DFT results

Task: estimate the HSE06 result for Be on the Si site (Be<sub>Si</sub>) in zinc-blende Ge<sub>0.5</sub>Si<sub>0.5</sub> (space group F-43m).
Answer: nearest-neighbor Be-Ge distance (charge state -1) 2.23 Å, magnitude of the Be displacement from its lattice site for defect charge -1 0.04 Å, nearest-neighbor Be-Ge distance (charge state -2) 2.22 Å and magnitude of the Be displacement from its lattice site for defect charge -2 0.07 Å